DFT results

Sb2S3 (P-3m1) by PBE+D3(BJ) -> electron effective mass m* 0.21 mₑ